DFT results

LaTlSeTe in R3m by PET-MAD-S 1.6 (machine-learned potential) → bulk modulus B0 28 GPa
Na3LiBe4Sb4 in I4mm by GGA-PBEsol → bulk modulus B0 33 GPa
Nb6NiCu in I4/mmm by GGA-PBEsol → bulk modulus B0 185 GPa
Pt12Sn3Pb in Im-3m by PET-OMAD-S (machine-learned potential) → bulk modulus B0 199 GPa
Bi6TeO12 in R-3 by GGA-PBEsol → bulk modulus B0 98 GPa
Fr2Cs2CuBr3 in Cmmm by r²SCAN → bulk modulus B0 10 GPa
Ni3ZnAl2 in P4/mmm by GGA-PBEsol → bulk modulus B0 172 GPa
Ba3SrLa4N4Se4 in P1 by PET-OMat-S (machine-learned potential) → bulk modulus B0 38 GPa
ordered In0.8Al0.2Sb in I-4m2 by GGA-PBEsol → bulk modulus B0 44 GPa
ordered Cd0.25Hg0.75S0.5Te0.5 in R3m by GGA-PBEsol → bulk modulus B0 48 GPa
Mg2GeSi2O8 in C2/m by rigid-ion Morse (force field) → bulk modulus B0 137 GPa
Hf2Zr2SnS10 in C2/m by rVV10 → bulk modulus B0 38 GPa
Ti5TaN6 in C2/m by SevenNet-l3i5 (machine-learned potential) → bulk modulus B0 296 GPa
CsRbMnI6 in F-43m by PET-OMat-S (machine-learned potential) → bulk modulus B0 11 GPa
Pb4At7I in Cm by rVV10 → bulk modulus B0 17 GPa
Co3Ru3Ge2Si in P-62m by PET-OMat-S (machine-learned potential) → bulk modulus B0 195 GPa
Au3Sn2Bi in P2_1/m by GGA-PBEsol → bulk modulus B0 83 GPa
KNa2Au3AsP in R3m by r²SCAN → bulk modulus B0 34 GPa
Mg4Au5Cu in P4/mmm by HSE06 → bulk modulus B0 93 GPa
Sc4InBiN2 in P-6m2 by GGA-PBEsol → bulk modulus B0 108 GPa
ZnGa4Al5 in P2/m by GGA-PBEsol → bulk modulus B0 72 GPa
Ga3Al2N2Sb2P in Cm by PET-OMat-S (machine-learned potential) → bulk modulus B0 80 GPa
CrGe2 in Pnma by PET-OMat-S (machine-learned potential) → bulk modulus B0 154 GPa
Ca3Ni2Sn4 in C2/m by GGA-PBEsol → bulk modulus B0 59 GPa